DFT-r2SCAN run on non-crystalline Ga-Zn oxide of metal composition Ga:Zn = 1:1, O atom (bonded to 1 Ga and 2 Zn; 3.42 Å from the defect) at interstitial H (charge +1; as a hydroxyl; nearest metals Ga at 2.4 Å, Zn at 2.4 Å, Ga at 3.0 Å, Zn at 3.1 Å and Zn at 3.5 Å) (remark: not checked against measurements; a learned potential made the glass; without the cell's charged background, about 0.2 eV higher per unit of positive charge; with the core hole its sign may differ) finished: initial-state O 1s binding-energy shift (relative to its element's mean in the defect-free film) = -0.12 eV, initial-state O 1s binding-energy shift (relative to the same atom without the defect) = 0.01 eV
DFT-r2SCAN run on amorphous In-Ga oxide (In:Ga = 3:1), O atom (bonded to 2 In and 1 Ga; to 2 In and 2 Ga without the defect; 3.59 Å from the defect) at interstitial H (charge -1; as a hydroxyl; nearest metals Ga at 2.4 Å, In at 2.6 Å, In at 2.7 Å, In at 2.8 Å and In at 2.9 Å) (remark: not checked against measurements; a learned potential made the glass; metals trap two of the electrons, and in HSE06 such forms are almost never as stable as charge +1; includes a lasting rearrangement of the glass; without the cell's charged background, about 0.2 eV higher per unit of positive charge; with the core hole its sign may differ) finished: initial-state O 1s binding-energy shift (relative to its element's mean in the defect-free film) = -0.14 eV, initial-state O 1s binding-energy shift (relative to the same atom without the defect) = 0.25 eV